Within r2SCAN, nickel disilicide in Fm-3m (fluorite, sheared on the (001) plane in the [110] direction, all other stresses relaxed to zero) is found to have a strain normal to the plane (at 1.4% shear strain) of 0.0 %, a strain normal to the plane (at 3.5% shear strain) of 0.3 %, a strain normal to the plane (at 7% shear strain) of 1.2 %, a strain normal to the plane (at 10.5% shear strain) of 2.0 %, a strain normal to the plane (at 14% shear strain) of 2.3 % and a strain normal to the plane (at 17.5% shear strain) of 2.8 %.
Within r2SCAN, indium arsenide in F-43m (isotropic in-plane tensile strain, (111) orientation, out-of-plane lattice spacing optimized) is found to have a strain normal to the plane (at 0.8% biaxial strain) of -0.5 %, a strain normal to the plane (at 2% biaxial strain) of -1.1 %, a strain normal to the plane (at 4% biaxial strain) of -2.2 %, a strain normal to the plane (at 6% biaxial strain) of -3.2 %, a strain normal to the plane (at 8% biaxial strain) of -4.1 % and a strain normal to the plane (at 10% biaxial strain) of -5.0 %.
Within r2SCAN, lithium tantalate in R3c (isostructural with LiNbO3, stretched biaxially to equal strains in the (0001) plane, thickness free to change) (remark: past the first instability in r2SCAN) is found to have a strain normal to the plane (at 8% biaxial strain) of -3.2 % and a strain normal to the plane (at 10% biaxial strain) of -3.0 %.
Within r2SCAN, iridium monosilicide in Pnma (MnP structure with b < a < c, sheared on the (001) plane in the [010] direction, remaining stresses relaxed to zero) is found to have a strain normal to the plane (at 14% shear strain) of 4.2 % and a strain normal to the plane (at 17.5% shear strain) of 6.1 %.